r2SCAN predicts that Cs2HfF6 (Amm2) has a density of 5.35 g cm⁻³, a formation energy ΔEcp relative to the most competing phases of 81 meV atom⁻¹ and an E_coh of 5.08 eV atom⁻¹.
r2SCAN gives Zr4Ni4Pb3Bi (P-43m) an enthalpy of formation of -0.48 eV atom⁻¹.
the learned potential PET-MAD, at its own relaxed structure and not DFT's predicts that Nb6SiSb (Pm-3) has an equilibrium volume predicted by a machine-learned interatomic potential of 17.66 Å^3/atom, an E_f (MLIP energies, MLIP-relaxed geometries) of -0.364 eV atom⁻¹ and a MLIP energy above competing phases (MLIP-relaxed structures) of 63 meV atom⁻¹.
r2SCAN+rVV10 predicts that Sr2ZnWO6 (Fm-3m) has a density of 6.96 g cm⁻³, a formation energy ΔEcp relative to the most competing phases of 12 meV atom⁻¹ and an E_coh of 5.86 eV atom⁻¹.
DD-r2SCANH with spin-orbit coupling predicts that Rb2PdP2 (Cmcm) has a DD-r2SCANH minimum direct gap minus fundamental gap of 0.18 eV.
HSE06 gives NiP4 (I4_1/a) an electronic band gap at the HSE06 level of 0.44 eV.
isotropic Eliashberg theory in PBEsol gives LaSb3 (Pm-3m) an isotropic Migdal–Eliashberg critical temperature of 4.9 K.
r2SCAN predicts that YNbC2 (P-6m2) has a volume per atom of 13.6 Å^3/atom.
r2SCAN, static, by perturbation theory predicts that Pb2(BF4)F3 (P31m) has a static powder SHG coefficient of 1.31 pm/V and a static-limit second-order nonlinear coefficient d for identical polarisations at the optimum orientation of 1.85 pm/V.
r2SCAN+rVV10 predicts that CsSnH3 (Cm) has an enthalpy of formation of -0.14 eV atom⁻¹.
r2SCAN+rVV10 gives Sr2CuSbBr2 (R3m) an enthalpy of formation of -1.58 eV atom⁻¹.
r2SCAN predicts that CsLu2F7 (Cmmm) has a low-frequency dielectric constant of 7.3.
r2SCAN gives NH4GeF3 (R3m) a volume per atom of 16.6 Å^3/atom.
r2SCAN gives LuNiIrB2 (I-4m2) a volume per atom of 11.8 Å^3/atom.
r2SCAN gives SrIF (P4/nmm) a density of 4.66 g cm⁻³, a formation energy ΔEcp relative to the most competing phases of -47 meV atom⁻¹ and an E_coh of 4.45 eV atom⁻¹.
PBEsol predicts that YScAl2 (Fm-3m) has a phonon-limited electrical resistivity at 300 K in the lowest-resistivity direction of 27.95 micro-ohm cm, a ρ_max/ρ_min over crystal directions of 1.00, an electron-phonon resistivity at 77 K in the Ziman approximation of 4.77 micro-ohm cm, a temperature coefficient of resistivity (TCR) due to electron-phonon scattering at 300 K of 0.36 % per K, a Drude scattering time τ at 300 K of 18.0 fs and a PBEsol plasma energy of 3.12 eV.